Computed values

At the r²SCAN ΔSCF on r²SCAN+rVV10 geometries level, an N atom (in a molecule with no bond to the surface; bonded to 2 C and Zr; accepting an H bond from O; one of 4 alike) of intact adsorbed Zr(NEtMe)4 on amorphous SiO2 surface at a coverage of 4.1 OH per nm² (0.69 nm⁻² coverage) (remark: not checked against measurements; one small patch, and a learned potential made the glass; the surface is metastable, as it has a lower form; at best metastable, as a reacted form is lower) shows a N 1s photoemission binding-energy shift ΔEb from the N site bonded to 2 C and Zr in an isolated TEMAZr molecule of 0.75 eV, an initial-state part of the N 1s shift (relative to N bonded to 2 C and Zr in gaseous Zr(NEtMe)4) of 1.26 eV and a final-state (screening) part of the N 1s shift (relative to N bonded to 2 C and Zr in gaseous Zr(NEtMe)4) of -0.51 eV.